First-principles data

PBEsol on HSE06 geometries run on m-hafnium oxide, point defect C_i, charge +1, spin 1/2, about C1 symmetry, nucleus: Hf with 7 O at 2.03 to 2.22 Å, 3.0 Å from the atom with the most spin (remark: the isotropic part lacks core polarization) finished: ¹⁷⁷Hf Fermi contact hyperfine interaction = 38.1 MHz, ¹⁷⁷Hf anisotropic hyperfine parameter b (A∥ = a + 2b) = 2.35 MHz